Task: estimate the r2SCAN meta-GGA result for an ordered alloy with In substituting for 1 of 8 Al atoms in AlN (aluminum nitride) (space group P6₃mc, No. 186) (wurtzite structure, neutral Al7InN8 cell of symmetry P3m1, in shear on (10-10) along [-12-10], other stresses relaxed).
Answer: true shear stress at a shear strain of 21% 17.8 GPa, true shear stress at a shear strain of 22.3% 17.9 GPa, true shear stress at a shear strain of 24.5% 17.6 GPa and true shear stress at a shear strain of 28% 14.6 GPa